{"formula": "bare NiSi(010), in the setting Pnma, whose b is the shortest axis", "case": "surface Ni atom (bonded to 4 Si, and to Cl of the adsorbate; 0.2 Å above the adsorbate-free surface's top heavy atom) beside intact adsorbed InCl3, coverage 0.89 per nm²", "xc": "RPBE ΔSCF on r²SCAN+rVV10 geometries", "remark": "its lab check passed, but had no case like this; the thin slab distorts; the surface is metastable, as it has a lower form; partly dissociated, with a bond stretched by over 18%; at best metastable, as a reacted form is lower", "core-level Ni 2p3/2 binding-energy shift (relative to the substrate's own line) [eV]": -0.81}